DFT results

Formula; Symmetry; System; Theory; Remark; Surface formation energy [J m-2]
PdRuZr2; P4/mmm, no. 123; (110) slab, 6.8 Å film; hybrid DFT (HSE06); doubtful: it includes the strain energy of another functional's geometry; 1.61
Hf4Se; I-42d; (100) surface, 4.1 Å film; optB88-vdW; doubtful: it includes the strain energy of another functional's geometry; 1.86
AlRhIrMg; F-43m, no. 216; (110) slab, 6.4 Å film; hybrid DFT (HSE06); doubtful: it includes the strain energy of another functional's geometry; 2.19
IrMnLiO6; P312, no. 149; (11-20) slab, 5.0 Å film; r2SCAN+rVV10; doubtful: it includes the strain energy of another functional's geometry; 0.89
Fe5Ti4Zr; P4/mmm, no. 123; (110) slab, 4.2 Å film; DFT (PBEsol); -; 2.44
VTi2Si6; C222, no. 21; (001) slab, 12.9 Å film; hybrid DFT (HSE06); doubtful: it includes the strain energy of another functional's geometry; 2.12
TiAlN2; R-3m; (11-20) surface, 5.8 Å film; DFT (r2SCAN); -; 3.03
Mo2V; Cmcm, no. 63; (110) slab, 12.0 Å film; GAM; doubtful: it includes the strain energy of another functional's geometry; 3.98